## the Σ17 (410)[001] symmetric tilt grain boundary in fluorite CoSi2
PBEsol + Landauer transport results
remark: the same calculation in r2SCAN missed its lab check on pure metals' clean boundaries; a lower structure may exist
specific resistance: 1.68 fΩ m²
mean electron reflection probability: 57.5 %
Landauer conductance per area: 0.3422 ×10¹⁵ S/m²

## zinc-blende GaAs [F-43m], La on Ga's site, neutral, La relaxed off the site, 1e20 defects/cm³
r2SCAN + T-matrix and Boltzmann transport results
remark: this method missed its lab check; rough, as an atom is too loosely held to be harmonic
lattice thermal conductivity at 300 K (with only the defect's mass change): 32.1 W/(m K)
lattice thermal conductivity at 300 K (with only the defect's force-constant change): 17.9 W/(m K)